Formula; Space group; Functional; Reflectivity for light of wavelength 450 nm [%]; Reflectivity for light of wavelength 550 nm [%]; Reflectivity for light of wavelength 633 nm [%]; Reflectivity for light of wavelength 650 nm [%]
monoclinic ScZr5P6; #12; r²SCAN; 38; 35; 35; 35
Y4ScS4; I4/m; r²SCAN; 42; 57; 68; 69
cubic ScZrFeIr; #216; r²SCAN; 48; 50; 51; 51
γ-TiH; #131; r²SCAN; 53; 47; 49; 50
trigonal Ca2Ag6In; #164; r²SCAN; 78; 79; 79; 79
BaSn3; P63/mmc; r²SCAN; 62; 57; 61; 61
Y3IrAl3Ge2; P-62m; r²SCAN; 51; 48; 50; 50
Fe3Ir; P2/m; r²SCAN; 51; 57; 61; 62
tetragonal Ta5Si3; -; r²SCAN; 46; 51; 53; 53
orthorhombic BaSrAgZn; #38; r²SCAN; 53; 57; 68; 69
monoclinic Ba4PdPtCl2; #10; r2SCAN+rVV10; 23; 23; 22; 22
cubic K5(CN2)3; #229; r²SCAN; 7; 6; 5; 5
orthorhombic Zr2Ag4Zn3; #69; r²SCAN; 47; 54; 58; 60
cubic MoAl; #227; r²SCAN; 50; 47; 62; 63
monoclinic FeNbTe2; #14; r2SCAN+rVV10; 41; 41; 41; 41
orthorhombic Sc2HfCo; #62; r²SCAN; 52; 53; 54; 55
Mg3AgAu5; P63/mcm; r²SCAN; 72; 78; 84; 84
orthorhombic Ca3Pt2Au; #65; r²SCAN; 57; 70; 74; 74
orthorhombic ZrTa2C3; #71; r²SCAN; 26; 30; 51; 55
tetragonal ScRh2P2; #139; r²SCAN; 45; 51; 53; 54
hexagonal CaMgGa4; #187; r²SCAN; 69; 70; 63; 63
orthorhombic Ba3Zn3Al; #63; r²SCAN; 47; 59; 61; 62
monoclinic BiSc6Se3S2; #12; r²SCAN; 30; 29; 38; 40
tetragonal Mg2AgGa2; #127; r²SCAN; 72; 64; 58; 62
tetragonal Sr2InGa2; #127; r²SCAN; 51; 56; 56; 57
IrAu4Zn5; P4/mmm; r²SCAN; 63; 65; 77; 78
ZnPt2Se3; P-3m1; r²SCAN; 50; 47; 48; 48
orthorhombic SrMgPd; #62; r²SCAN; 53; 62; 65; 65
cubic Sr4NiFe3O12; #229; r2SCAN+U; 43; 25; 20; 20
CuCr2Se4; Fd-3m; r²SCAN; 35; 34; 34; 34
orthorhombic La6InGa5; #71; r²SCAN; 62; 64; 58; 59
monoclinic Sr2RuGa2; #12; r²SCAN; 47; 51; 52; 52